Calculated properties

crystal & system & method & remark & stable charge state q at E_F = E_V (amorphous InGa₃Zn₂O₈) [e] & stable charge state at the CBM of amorphous InGa₃Zn₂O₈ [e] \\
\hline
O vacancy with added N near the amorphous Al₂O₃/amorphous InGa₃Zn₂O₈ interface & 2.6 angstroms inside the InGa₃Zn₂O₈ (amorphous) from interface 1 & DFT-r2SCAN & one site in one model; shallow levels aren't counted & 1 & -1 \\
O vacancy with added N near the amorphous HfO₂/amorphous InGa₃Zn₂O₈ interface & 2.5 angstroms inside the InGa₃Zn₂O₈ (amorphous) from interface 1 & DFT-HSE06 & one site in one model; shallow levels aren't counted; includes a wider rearrangement of the stack; its depth differs with its charge & 4 & -1 \\